Computed values

## beta-Si3N4 (P63/m), B on Si's site next to P on Si's site, charge 0, atom: P with 4 N at 1.63 to 1.69 Å, part of the defect
r²SCAN ΔSCF results
remark: such values missed their lab check, which had only other elements
core-level P 2p binding-energy shift (relative to P on Si's site at charge +1): -0.78 eV
initial-state part of the P 2p shift (relative to P on Si's site at charge +1): -0.78 eV
final-state (screening) part of the P 2p shift (relative to P on Si's site at charge +1): 0.00 eV

## gallium monophosphide, Si dopant on a Ga site (Si<sub>Ga</sub>), charge +1, atom: P with 1 Si at 2.28 Å and 3 Ga at 2.40 Å, 2.3 Å from the defect
HSE06 ΔSCF on r²SCAN geometries results
remark: such values missed their lab check, which had only other elements
core-level P 2p binding-energy shift (relative to the perfect crystal): 0.72 eV